PBEsol predicts that HfCaN2 (space group P4/nmm) has a harmonic mean of the directional hole effective masses of 0.574 m₀, a shear modulus (VRH average) of 24.94 GPa, an aggregate Young's modulus Y (VRH) of 70.18 GPa, an elastic modulus C11 of 142.8 GPa and an elastic modulus C12 of 139.2 GPa. HSEsol predicts that Ga2BN2P (space group Imm2) has a computed minimum vertical band gap of 2.323 eV. GFN1-xTB (tight binding) predicts that B4NAs3 (space group Amm2) (remark: without LO-TO splitting) has an ω_max(Γ) of 861 cm-1. HSE06 predicts that Sn3Ga3Sr2BaH3 (space group R3) has a computed VBM–CBM gap of 0.90 eV.